BEEF-vdW predicts that Li2InSbSe4 (I-4m2, #119) (remark: doubtful: it includes the strain energy of another functional's geometry) has a formation energy from the elements of -0.69 eV/atom.
HSEsol predicts that CoAl3 (P63/mmc) has an average DOS within approximately ±0.4 eV of the Fermi level of 0.159 states/eV per atom.
DFT-PBEsol predicts that HfZr2TiN4 (P4mm, #99) has a compression modulus of 274 GPa.
PET-MAD-S 1.6 (machine-learned potential) gives NaTcCl6 (R-3m) an atomic volume of 30.9 Å³ per atom.
GAM predicts that the (100) surface of Ca4BiTe2Br (I4/mmm) (12.5 Å film) (remark: doubtful: it includes the strain energy of another functional's geometry) has a specific surface energy of 0.23 J/m².
MACE-MPA-0 (machine-learned potential) gives Y5Ta2O12 (C2/m, #12) an atomic volume of 13.7 Å³ per atom.
r2SCAN+D3(BJ) gives a germanium-on-oxygen substitution (GeO) in B1 BaO (1/27 substitution) a substitution energy E_sub of 8.07 eV.
DFT-PBEsol gives a niobium-on-vanadium substitution (Nb_V) (next to 4 Al and 8 V) in V5Al3 (C2/m, #12) (1/20 substitution) an average DOS within approximately ±0.4 eV of the Fermi level of 0.889 states/eV per atom.
HSE12s gives a neutral In vacancy (site 1 of 2) in In2NAs (Pmc21) (32-atom cell) an average DOS within approximately ±0.4 eV of the Fermi level of 0.231 states/eV per atom.
vdW-DF3-opt2 predicts that Ti2C (P-3m1, #164) (remark: doubtful: it includes the strain energy of another functional's geometry) has a formation energy from the elements of -0.68 eV/atom.
PET-MAD-S 1.6 (machine-learned potential) gives the (101) surface of BaRuPF (P4/nmm) (11.2 Å film) a specific surface energy of 0.98 J/m².
DFT (r2SCAN) predicts that a neutral gold monovacancy (VAu) (site 2 of 2) in Au2Ag (Pnma, #62) (24-site supercell, μ_Au at the Au-rich limit) has a formation energy of 0.69 eV.
vdW-DF3-opt1 predicts that a neutral Ta-on-Nb antisite in TaNb2Mo2Si10 (Fmmm) (45-atom cell) has an average DOS within approximately ±0.4 eV of the Fermi level of 0.283 states/eV per atom.
hybrid DFT (HSE06) gives Ag8Zn2Ga (C2/m, #12) an average DOS within approximately ±0.4 eV of the Fermi level of 0.233 states/eV per atom.
DFT (r2SCAN) predicts that a zinc-on-cadmium substitution (ZnCd) in CdSnAsSb (R3m, #160) (1/7 substitution) has a unit-cell parameter a of 4.447 Å, a c of 21.82 Å, a mean distance between the dopant and its 4 nearest neighbours of 2.566 Å and a volume change per atom of -1.671 %.
PET-OMat-S+D3(BJ) (machine-learned potential) gives an ultrathin sheet of W3MoS7Se (Pm, #6) (2-layer) an energy of cleavage of 0.55 J/m².
MS-B86bl gives the (11-20) face of KAsSeO6 (P312, #149) (9.7 Å thick) (remark: doubtful: it includes the strain energy of another functional's geometry) a specific surface energy of 0.30 J/m².
hybrid DFT (HSE06) gives PdPt3Cu4 (Im-3m, #229) (remark: doubtful: the average over energy may be far from the value at the Fermi level itself, and can even change the other way) an average DOS within approximately ±0.4 eV of the Fermi level of 0.682 states/eV per atom.
DD-r2SCANH gives 2H-BaNiO3 a calculated maximum gap around the Fermi energy of 3.607 eV and a calculated HOMO-LUMO gap of 3.607 eV.
PBEsol+DMFT predicts that a tungsten-on-cobalt substitution (WCo) in TaCo2Al (Fm-3m, #225) (1/16 substitution) has a long-time d-shell moment in the paramagnet (maximum over sites) of 0.706 μB and a maximum instantaneous local moment of a d shell of 1.499 μB.
DFT-PBEsol predicts that the (110) surface of CsO (Cmce) (13.3 Å film) has a calculated band gap of 1.19 eV.
MS1 gives the (010) face of MgPb2S3 (Immm, #71) (11.5 Å thick) an ionization energy of 4.33 eV.
rev-vdW-DF2 gives the (11-20) surface of TaNb2WC4 (R3m) (7.8 Å film) a workfunction of 4.39 eV.
SOGGA gives CaCu2SiSe4 (I222) a maximum zone-centre phonon frequency ω_max of the modelled cell of 411.9 1/cm.